- B-doped anatase TiO₂ (3 B substituting for Ti and 1 interstitial B per 12 formula units), lowest-energy configuration found, relaxed to zero stress, space group P1, parent anatase axes with a ≤ b, single domain at 0 K and constant strain: r²SCAN+rVV10 with PBEsol's Born charges and ε∞ (remark: this method missed its lab check) permittivity between fields of ±1 MV/cm (along b) 26.1, polarization induced by 1 MV/cm (along b, in the stiffer sense) 2.19 μC/cm², energy density stored at 1 MV/cm (along b, in the stiffer sense) 1.09 J/cm³, polarization induced by 1 MV/cm (along b, in the softer sense) 2.25 μC/cm², energy density stored at 1 MV/cm (along b, in the softer sense) 1.13 J/cm³
- TaN (P-6m2), (01-12) surface, WC-type structure, 16.3 Å slab, relaxed in the 1×1 cell, cut between atomic planes 0.42 Å apart, with N outermost on one side and Ta on the other, on the side cut with Ta outermost, for the N atom 1.98 Å below the outermost atom: r2SCAN (remark: r2SCAN probably overstates the clean faces' magnetism) outward displacement from the bulk site 0.00 Å, lateral displacement from the bulk site 0.01 Å, Bader charge -1.60 e, shortest N-Ta distance 2.119 Å, atomic magnetic moment 0.01 μB
- m-zirconium oxide, technetium at the zirconium position, net spin moment: 0 μB for charge +3, 1 μB for charge +2: r²SCAN + one-dimensional multiphonon theory with HSE06 coupling (remark: the host also self-traps holes; other routes probably dominate; the repulsion is overstated; such values missed their lab check badly, and real capture can be far faster) direct multiphonon capture cross-section at 300 K (hole capture at charge +2) 6.8e-23 cm²
- O-covered Nb(110) at a coverage of 26.1 O atoms/nm², starting from the clean surface, 0.92 nm² supercell: r²SCAN+rVV10 (remark: a rebuilt layer, which a real surface needn't reach) number of broken back bonds in the cell 12
- monoclinic HfO2 (P21/c), F on O's site next to Zr on Hf's site, charge 0, spin 1/2, on the O site with 3 Hf at a mean 2.08 Å, about C1 symmetry: PBEsol on HSE06 geometries net spin on all the F atoms 0.04 electrons, net spin on all the Hf atoms 0.27 electrons, net spin on all the O atoms 0.29 electrons, net spin on all the Zr atoms 0.40 electrons
- 3-atom Mn cluster on H-terminated Ru(0001), H in fcc sites at full monolayer coverage, most stable structure located, not reacted with the substrate: r²SCAN+rVV10 (remark: this method missed its lab check; rests on an intact structure that is metastable against reacting with the surface) binding energy per atom against isolated adatoms (positive if bound) 0.31 eV, energy to detach one atom as an isolated adatom 0.69 eV, binding energy per atom against free atoms (positive if bound) 2.93 eV
- bare bixbyite Y2O3(111), surface O atom (bonded to H and 3 Y; 0.2 Å above the adsorbate-free surface's top heavy atom) beside reacted HBr (split into Br (on Y) and H (on O)), coverage 0.52 per nm²: r²SCAN ΔSCF on r²SCAN+rVV10 geometries (remark: its lab check passed, but had no case like this; other products may be lower) core-level O 1s binding energy (from the vacuum level of the adsorbate-free surface, calibrated to one measured line) 536.43 eV, core-level O 1s binding-energy shift (relative to the substrate's own line) 2.62 eV, initial-state part of the O 1s shift (relative to the substrate's own line) 1.24 eV, final-state (screening) part of the O 1s shift (relative to the substrate's own line) 1.38 eV
- aqueous reaction Si(NH2)3(NHSi(OH)3) + H3PO4 → Si(NH2)4 + Si(OH)3(OP(O)(OH)2), 1 M undissociated species in pure water, implicit solvent only: PBE0-D3(BJ)/SMD//B3LYP-D4 (remark: checked against only a few measurements) Gibbs energy of reaction at 25 °C -18.2 kJ/mol
- subsurface interstitial B under the Al-terminated Al3Ti(110) surface, 1.4 B atoms/nm², most stable site up to 2.15 Å deep: rev-vdW-DF2 (remark: this method missed its lab check on pure metals) absorption energy (B taken from gaseous BH3 minus 3/2 H2, negative if exothermic) -0.56 eV, energy relative to B on the surface -0.82 eV
- cubic gallium monoarsenide, osmium at the gallium position, net spin moment: 1 μB for charge 0, 2 μB for charge -1: HSE06 + one-dimensional multiphonon theory (remark: the spin is unsure; other routes probably dominate; such values missed their lab check badly, and real capture can be far faster) direct multiphonon capture cross-section at 300 K (electron capture at charge 0) 1.9e-19 cm², direct multiphonon capture cross-section at 150 K (electron capture at charge 0) 3.6e-19 cm², direct multiphonon capture cross-section at 450 K (electron capture at charge 0) 1.3e-19 cm², direct multiphonon capture coefficient at 300 K (electron capture at charge 0) 9e-12 cm³/s, activation energy of the capture cross-section near 300 K (electron capture at charge 0) -0.02 eV
- (0001) face of alpha-quartz SiO₂ bearing 9.7 geminal silanols per square nanometer, etch step (*O)2SiF(OH) + HF(g) + NH3(g) → (*O)2SiF2 + H2O(g) + NH3(g) (HF replacing OH, with NH3 as the proton's relay), cell area 1.44 nm²: transition-state theory on rev-vdW-DF2//r²SCAN+rVV10 (remark: r2SCAN+rVV10 missed its lab check on barriers; a higher saddle may lie on the way; a proton is already shared or passed in the adsorbed state; the products lie above the transition state; the saddle covers only a later part of the step; the saddle may be that of another motion) log10 of the rate constant of crossing the barrier in s⁻¹ (from the adsorbed state, 25 °C) -0.1, log10 of the rate constant of crossing the barrier in s⁻¹ (from the adsorbed state, 250 °C) 6.1
- a 5-atom Ru cluster on bare monoclinic WO3(001), lowest form found, unreacted with the surface: PBEsol (remark: the same calculation in r2SCAN+rVV10 missed its lab check) binding energy per atom against isolated adatoms (positive if bound) 1.18 eV, energy to detach one atom as an isolated adatom 1.63 eV, energy per atom relative to the bulk metal 2.20 eV, binding energy per atom against free atoms (positive if bound) 5.57 eV, energy to split into adsorbed clusters of 3 and 2 atoms 3.12 eV
- gold dialuminide (Fm3̄m, no. 225), free-standing [110] NW (diameter 1.16 nm), 25 atoms per unit cell, composition Al₁₆Au₉, T = 300 K, transport along the wire axis: RPBE on rescaled r²SCAN geometries (remark: not checked against measurements) ballistic conductance 8.70 G₀, ballistic conductance per cross-sectional area 0.616 ×10¹⁵ S/m², ratio to the bulk's ballistic conductance per area 0.882, ratio to the bulk's conductivity (at the same constant relaxation time) 0.596
- Nb in place of one Si atom 4.2 Å below the Ru/Si-terminated CsCl-type RuSi(110) surface: BEEF-vdW on rescaled rev-vdW-DF2 geometries (remark: the same calculation in rev-vdW-DF2 missed its lab check on pure metals) substitution energy (Nb taken from solid Nb, Si returned to solid Si) 0.61 eV
- dipalladium silicide (P6̄2m, no. 189), Fe₂P-type phase, under pure shear stress on (011̄0) along [0001]: RPBE (remark: past the first instability in r2SCAN) true shear stress (at 18.4% shear strain) 9.55 GPa, true shear stress (at 19.2% shear strain) 7.08 GPa, true shear stress (at 21% shear strain) 4.35 GPa
- SrTiO₃(001) (tetragonal phase, SrO termination, no adsorbates), etch step SF4(g) → F (on 2 Sr) + F (on 3 Sr and 1 Ti) + SF2 (on 2 O and 2 Sr), with the surface's Ti-O, Sr-O and Sr-O parted (SF4 breaking its S-F bond), 1.21 nm² supercell: RPBE//r²SCAN+rVV10 (remark: not checked against measurements; the path starts from an adduct; the saddle covers only a later part of the step) activation barrier (from the start of the path) 0.00 eV, transition-state energy (relative to the separated reactants) -2.05 eV